First-principles data

r²SCAN+U gives WSi<sub>2</sub>O<sub>6</sub> [Pbcn, no. 60] a bulk elastic modulus of 124 GPa.

r²SCAN+rVV10 gives Al2TiSe4 [P-3m1] a bulk elastic modulus of 37 GPa.

DFT (r2SCAN) predicts that NiSc [Pnma, no. 62] has a bulk elastic modulus of 101 GPa.

r²SCAN+rVV10 predicts that MoBi<sub>31</sub>As<sub>16</sub>S<sub>31</sub>Cl [Pm, no. 6] has a bulk elastic modulus of 38 GPa.

DFT (r2SCAN) gives SnRu<sub>2</sub>Zr<sub>3</sub>LaBaSe [P4/nmm, no. 129] a bulk elastic modulus of 76 GPa.

DFT (r2SCAN) gives Cu<sub>2</sub>Ag<sub>2</sub>TeO<sub>6</sub> [C2/m, no. 12] a bulk elastic modulus of 57 GPa.

DFT (r2SCAN) predicts that TaTiSrKN<sub>4</sub> [P4/nmm, no. 129] has a bulk elastic modulus of 97 GPa.

r²SCAN+rVV10 gives SnCs<sub>2</sub>S<sub>3</sub> [C2/m, no. 12] a bulk elastic modulus of 17 GPa.

r²SCAN+U gives Mn<sub>2</sub>Mg<sub>5</sub>O<sub>8</sub> [Immm, no. 71] a bulk elastic modulus of 150 GPa.

r²SCAN+rVV10 predicts that Al<sub>2</sub>TeS<sub>2</sub> [I4<sub>1</sub>md, no. 109] has a bulk elastic modulus of 33 GPa.

DFT (r2SCAN) predicts that ordered Ta<sub>0.5</sub>Nb<sub>0.5</sub>Au [P4mm, no. 99] has a bulk elastic modulus of 196 GPa.

r²SCAN+U+rVV10 gives Cu<sub>2</sub>Se<sub>3</sub>O<sub>10</sub> [P1, no. 1] a bulk elastic modulus of 34 GPa.

r²SCAN+rVV10 gives MoSn<sub>30</sub>RbSe<sub>32</sub> [P1, no. 1] a bulk elastic modulus of 29 GPa.

DFT (r2SCAN) predicts that CoP [Pnma, no. 62] has a bulk elastic modulus of 200 GPa.

r²SCAN+rVV10 gives YBa<sub>2</sub>O<sub>3</sub> [P-3m1, no. 164] a bulk elastic modulus of 102 GPa.

DFT (r2SCAN) predicts that AlNa<sub>2</sub>O<sub>2</sub> [R-3m, no. 166] has a bulk elastic modulus of 77 GPa.

DFT (r2SCAN) predicts that TaHf<sub>2</sub>NaN<sub>4</sub> [P6<sub>3</sub>/mmc, no. 194] has a bulk elastic modulus of 182 GPa.

DFT (r2SCAN) gives RuNdGeF [P4/nmm, no. 129] a bulk elastic modulus of 111 GPa.

DFT (r2SCAN) gives Y<sub>4</sub>SbTe<sub>4</sub> [I4/m, no. 87] a bulk elastic modulus of 46 GPa.

DFT (r2SCAN) predicts that Hg<sub>3</sub>Ni [Fmmm, no. 69] has a bulk elastic modulus of 74 GPa.

r²SCAN+rVV10 predicts that La<sub>3</sub>KTe<sub>4</sub> [P6<sub>3</sub>/mmc, no. 194] has a bulk elastic modulus of 39 GPa.

DFT (r2SCAN) gives ZrCs<sub>2</sub>O<sub>3</sub> [Cmcm, no. 63] a bulk elastic modulus of 47 GPa.

DFT (r2SCAN) gives ordered HfTa<sub>0.5</sub>Nb<sub>0.5</sub>C<sub>2</sub> [I-4m2, no. 119] a bulk elastic modulus of 286 GPa.

DFT (r2SCAN) predicts that Rb2PbW3O12 [R32] has a bulk elastic modulus of 87 GPa.